Computed values

With phonons at Γ and the response to a field (r²SCAN), we obtain for Ag2MgGeS4 (space group I-4, no. 82) a static permittivity, as AMSET was given it of 8.2 and a polar phonon's effective energy of 35 meV.
Calculations on Ga4SnO8 (space group C2/m, no. 12) with phonons at Γ and the response to a field (r²SCAN) yield a static permittivity, as AMSET was given it of 9.7 and a polar phonon's effective energy of 71 meV.
Calculations on MgZn3Se4 (space group I-42m, no. 121) with phonons at Γ and the response to a field (r²SCAN+rVV10) yield a static permittivity, as AMSET was given it of 8.6 and a polar phonon's effective energy of 33 meV.
With phonons at Γ and the response to a field (r²SCAN+rVV10), we obtain for CdInSbTe (space group R3m) a static permittivity, as AMSET was given it of 13.7 and a polar phonon's effective energy of 21 meV.
Calculations on Pb2Bi2O2S3 (space group C2/m) with phonons at Γ and the response to a field (r²SCAN+rVV10) yield a static permittivity, as AMSET was given it of 54.6 and a polar phonon's effective energy of 33 meV.
Calculations on RuGa2 (space group Fddd) (temperature: 600, bands: hse06, carriers: holes, doping: 19) with phonons at Γ and the response to a field (r²SCAN+rVV10) yield a static permittivity, as AMSET was given it of 59.9 and a polar phonon's effective energy of 29 meV.
Calculations on La3AlS6 (space group Cmc21, no. 36) with phonons at Γ and the response to a field (r²SCAN) yield a static permittivity, as AMSET was given it of 13.1 and a polar phonon's effective energy of 35 meV.
With phonons at Γ and the response to a field (r²SCAN), we obtain for Sc4SeS5 (space group C2/m, no. 12) a static permittivity, as AMSET was given it of 19.0 and a polar phonon's effective energy of 43 meV.
With phonons at Γ and the response to a field (r²SCAN), we obtain for YVNi2Sn2 (space group R3m, no. 160) a static permittivity, as AMSET was given it of 31.8 and a polar phonon's effective energy of 27 meV.
Calculations on MgHgTeSe (space group R3m, no. 160) with phonons at Γ and the response to a field (r²SCAN+rVV10) yield a static permittivity, as AMSET was given it of 12.5 and a polar phonon's effective energy of 17 meV.
With phonons at Γ and the response to a field (r²SCAN+rVV10), we obtain for BaTeS3 (space group Pnma, no. 62) a static permittivity, as AMSET was given it of 13.2 and a polar phonon's effective energy of 20 meV.
Calculations on Cu2InGaS4 (space group I-4, no. 82) with phonons at Γ and the response to a field (r²SCAN) yield a static permittivity, as AMSET was given it of 10.5 and a polar phonon's effective energy of 37 meV.
Calculations on CaCuAs (space group P63/mmc, no. 194) with phonons at Γ and the response to a field (r²SCAN) yield a static permittivity, as AMSET was given it of 20.7 and a polar phonon's effective energy of 26 meV.
With phonons at Γ and the response to a field (r²SCAN+rVV10), we obtain for chalcopyrite copper aluminum ditelluride (temperature: 600, carriers: electrons, doping: 19) a static permittivity, as AMSET was given it of 10.1 and a polar phonon's effective energy of 36 meV.
With phonons at Γ and the response to a field (r²SCAN+rVV10), we obtain for Ge4SeS3 (space group P-1) a static permittivity, as AMSET was given it of 18.4 and a polar phonon's effective energy of 33 meV.
Calculations on orthorhombic Bi2Se3 (space group Pnma) with phonons at Γ and the response to a field (r²SCAN+rVV10) yield a static permittivity, as AMSET was given it of 67.3 and a polar phonon's effective energy of 18 meV.
Calculations on AgScO2 (space group P63/mmc, no. 194) (temperature: 300, bands: hse06, carriers: holes, doping: 19) with phonons at Γ and the response to a field (r²SCAN) yield a static permittivity, as AMSET was given it of 12.2 and a polar phonon's effective energy of 72 meV.
With phonons at Γ and the response to a field (r²SCAN+rVV10), we obtain for rocksalt calcium telluride a static permittivity, as AMSET was given it of 11.2 and a polar phonon's effective energy of 28 meV.
With phonons at Γ and the response to a field (r²SCAN+rVV10), we obtain for In2TeS2 (space group I41md, no. 109) a static permittivity, as AMSET was given it of 8.3 and a polar phonon's effective energy of 23 meV.
With phonons at Γ and the response to a field (r²SCAN+D4), we obtain for alpha-germanium monosulfide a static permittivity, as AMSET was given it of 17.2 and a polar phonon's effective energy of 36 meV.
With phonons at Γ and the response to a field (r²SCAN), we obtain for LuSnSbO6 (space group P312, no. 149) a static permittivity, as AMSET was given it of 11.8 and a polar phonon's effective energy of 60 meV.
With phonons at Γ and the response to a field (r²SCAN), we obtain for Sr3P4 (space group Fdd2, no. 43) a static permittivity, as AMSET was given it of 14.6 and a polar phonon's effective energy of 26 meV.
With phonons at Γ and the response to a field (r²SCAN+rVV10), we obtain for CsIn5S8 (space group C2/m, no. 12) a static permittivity, as AMSET was given it of 21.5 and a polar phonon's effective energy of 24 meV.
Calculations on cubic zinc indium sulfide (temperature: 900, bands: hse06, carriers: holes, doping: 19) with phonons at Γ and the response to a field (r²SCAN) yield a static permittivity, as AMSET was given it of 12.9 and a polar phonon's effective energy of 39 meV.
With phonons at Γ and the response to a field (r²SCAN+rVV10), we obtain for Ag2Ga2Te3S (space group C2, no. 5) a static permittivity, as AMSET was given it of 11.6 and a polar phonon's effective energy of 22 meV.
Calculations on ScInTe3 (space group Cmc21, no. 36) with phonons at Γ and the response to a field (r²SCAN+rVV10) yield a static permittivity, as AMSET was given it of 15.0 and a polar phonon's effective energy of 25 meV.
With phonons at Γ and the response to a field (r²SCAN), we obtain for Na2ZnS2 (space group Ibam) a static permittivity, as AMSET was given it of 10.9 and a polar phonon's effective energy of 33 meV.
Calculations on Mg2InPN4 (space group Pmn21) with phonons at Γ and the response to a field (r²SCAN) yield a static permittivity, as AMSET was given it of 9.1 and a polar phonon's effective energy of 82 meV.
With phonons at Γ and the response to a field (r²SCAN), we obtain for Au4GeO4 (space group P42/n) a static permittivity, as AMSET was given it of 8.7 and a polar phonon's effective energy of 48 meV.
With phonons at Γ and the response to a field (r²SCAN), we obtain for Zn3TeSe2 (space group Cc, no. 9) (temperature: 900, bands: hse06, carriers: holes, doping: 19) a static permittivity, as AMSET was given it of 10.0 and a polar phonon's effective energy of 29 meV.
Calculations on NaBeAs (space group P63/mmc, no. 194) (temperature: 900, bands: hse06, carriers: holes, doping: 19) with phonons at Γ and the response to a field (r²SCAN+rVV10) yield a static permittivity, as AMSET was given it of 10.8 and a polar phonon's effective energy of 29 meV.
With phonons at Γ and the response to a field (r²SCAN+rVV10), we obtain for Ba2ZnSe3 (space group Pnma) a static permittivity, as AMSET was given it of 12.4 and a polar phonon's effective energy of 22 meV.